DFT results

gaseous Rh(Me-amd)(CO)2, 10 Pa in 100 Pa of N2, Me-amd: N,N'-dimethylacetamidinate
functional: unimolecular rate theory on r²SCAN-D4//PBE0-D3(BJ)
remark: the same calculation in ωB97M-V missed its lab check on main-group rates
log10 of an upper bound on the total one-step unimolecular decomposition rate in s⁻¹ at 100 °C: -15.8
log10 of an upper bound on the total one-step unimolecular decomposition rate in s⁻¹ at 200 °C: -8.7
log10 of an upper bound on the total one-step unimolecular decomposition rate in s⁻¹ at 300 °C: -4.0
log10 of an upper bound on the total one-step unimolecular decomposition rate in s⁻¹ at 400 °C: -0.7
T at which k_uni,max = 0.01 s⁻¹ (upper bound, all one-step unimolecular decomposition channels): 360 °C

atomic Ir adsorbed on Ir(211) precovered with 5.5 F per nm², 1.09 nm² cell
functional: rev-vdW-DF2
remark: this method missed its lab check on clean surfaces; an adsorbed state may be short-lived
formation energy against Ir(s): 0.95 eV
adsorption energy penalty vs. the clean surface (positive = weaker binding): 0.43 eV

gas-phase dissociative ionization e⁻ + NsBu2 → CH3CH2CH(CH3)NC(CH3)CH2CH3⁺ + H + 2 e⁻, parent molecule: di-sec-butylaminyl radical
functional: CCSD(T)//ωB97X-D3(BJ)
remark: not checked against measurements
reaction threshold energy from thermochemistry at 0 K: 9.30 eV

Si(001)-2×1 surface without adsorbates, band of the antisymmetric deformation of SiH3 bonded to C (mixed with the umbrella of SiH3 bonded to C; 2 modes per cell) at the reacting site after the step SiH4(g) → SiH3* + H* (at the two atoms of one dimer (bare Si and bare C)), 2.4 nm² cell
functional: r²SCAN+rVV10
remark: the structure has an imaginary mode, so may not be a minimum; the product may have lower forms
intensity-weighted mean harmonic frequency: 942 cm^-1
harmonic vibrational frequency upon H-to-D isotopic substitution: 677 cm^-1

pristine GaAs (110) facet, N atom (bonded to 2 C and Si, and to Ga of the surface) of intact adsorbed SiMe3(NMe2), coverage 0.74 per nm²
functional: HSE06 ΔSCF on r²SCAN+rVV10 geometries
remark: not checked against measurements
shift in nitrogen 1s binding energy from its value for N bonded to 2 C and one Si in N,N-dimethyltrimethylsilylamine vapour: 0.71 eV

ordered Hf0.5Zr0.5O2 (space group No. 7), gallium–nitrogen complex (GaHf–NO), polar orthorhombic phase, Hf and Zr in alternate (001) planes, charge +2, at a 4-fold site of O, C1 symmetry, local vibrational mode: the only one
functional: r²SCAN
fractional contribution of the defect's nitrogen atom to the kinetic energy of the mode: 0.60
fraction of the mode's kinetic energy on one O atom 1.43 Å from the defect N atom: 0.26
fraction of the mode's kinetic energy on one O atom 1.47 Å from the defect N atom: 0.13

Ge at the P site of monolayer black phosphorus (free-standing)
functional: HSE
remark: such values missed their lab check
(0/-) CTL above the VBM: 0.80 eV
(0/-) CTL below the CBM: 0.79 eV
vacuum-referenced (0/-1) charge transition level: -4.66 eV

gas-phase reaction SnH3(OSiMe3) → SnH2 + SiMe3(OH)
functional: ωB97M-V//PBE0-D3(BJ)
remark: not checked against measurements
single-step enthalpy barrier at 298 K: 210.1 kJ mol⁻¹
Gibbs activation energy of the one-step reaction at 298 K and 1 bar: 212 kJ mol⁻¹
Gibbs activation energy of the one-step reaction at 500 K and 1 bar: 213 kJ mol⁻¹
Gibbs activation energy of the one-step reaction at 700 K and 1 bar: 214 kJ mol⁻¹

gas-phase dissociative electron attachment e⁻ + Ru(Me-amd)(CO) → Ru(CO)⁻ + Me-amd, Me-amd: N,N'-dimethylacetamidinato
functional: B2GP-PLYP-D3(BJ)//ωB97X-D3(BJ)
remark: not checked against measurements; spin-contaminated
reaction threshold energy from thermochemistry at 0 K: 2.55 eV

rutile TiO2/SnO2 (001) superlattice, 3 and 1 cation planes in turn, stress-free, space group Imma, the ideal rutile cell's axes a ≤ b
functional: GGA-PBEsol
remark: the same calculation in PBEsol on the r2SCAN+rVV10 structure missed its lab check
high-frequency dielectric constant along a: 6.14
high-frequency dielectric constant along b: 6.14
c-axis electronic dielectric constant: 7.24

transition state in the aqueous cleavage of the Ga-O bond of Ga(OH)2(H2O)-OSn(OH)3 (a cluster model of an oxide of In, Ga, Zn or Sn, such as IGZO or ITO) by water, 3 further explicit waters, in pure water, hydrolysis; at this point: Ga-O breaks
functional: B3LYP-D4/C-PCM
gallium–oxygen separation along the bond to the leaving group: 2.465 Å
magnitude of the imaginary vibrational frequency: 44 cm^-1

amorphous In-Zn oxide (In:Zn = 1:3), O atom (bonded to 4 Zn at 1.96 to 2.18 Å), defect-free, quenched sample 4
functional: r²SCAN
remark: such values missed their lab check; a learned potential made the glass
¹⁷O NMR quadrupolar coupling parameter C_Q: 2.95 MHz
electric field gradient asymmetry parameter: 0.82